DFT results

| compound | space group | theory | result |
|---|---|---|---|
| CsReH2Br8 | C2/m | r²SCAN+rVV10 | formation energy -0.62 eV/atom |
| cubic Y-Ag-Au compound YAg$_{4}$Au | F$\bar{4}$3m | DFT-r2SCAN | calculated band gap 0.00 eV |
| tetragonal Y-V-Ni compound Y$_{2}$VNi$_{9}$ | P4/mmm | DFT-r2SCAN | shear modulus 72.7 GPa; Young's modulus 189 GPa; Poisson ratio 0.30; density 8.13 g/cm³; hydrostatic bulk modulus 155 GPa; universal anisotropy index 0.15 |
| cubic zinc protactinium fluoride (ZnPaF$_{6}$) | Fm$\bar{3}$m | DFT-r2SCAN | electrons per atom (filled shells, F 2p) 5.5; band centre from the valence band top (filled shells, F 2p) -6.62 eV |
| rhombohedral Ti-Ag-Al compound Ti$_{2}$AgAl$_{3}$ | R$\bar{3}$m | DFT-r2SCAN | field gradient Vzz (Al) 0.47 ×10²¹ V/m²; field gradient's asymmetry (Al) 0.64; quadrupole coupling size (Al) 1.65 MHz; highest NQR line (Al) 0.465 MHz |
| triclinic C$_{16}$H$_{17}$ClN$_{4}$OS | P$\bar{1}$ | r²SCAN+rVV10 | electrons per atom (filled shells, N 2p) 3.6; band centre from the valence band top (filled shells, N 2p) -5.15 eV; electrons per atom (filled shells, S 3p) 4.4; band centre from the valence band top (filled shells, S 3p) -1.03 eV; electrons per atom (filled shells, Cl 3p) 5.1; band centre from the valence band top (filled shells, Cl 3p) -3.44 eV |
| C20H16N2O8 | P-1 | r²SCAN+rVV10 | field gradient Vzz (N) -8.11 ×10²¹ V/m²; field gradient's asymmetry (N) 0.28; quadrupole coupling size (N) 4.01 MHz; highest NQR line (N) 3.29 MHz |
| cubic barium gold phosphide (Ba$_{2}$AuP) | Fm$\bar{3}$m | r²SCAN+rVV10 | calculated least direct gap 1.11 eV; calculated band gap with spin-orbit coupling 0.81 eV |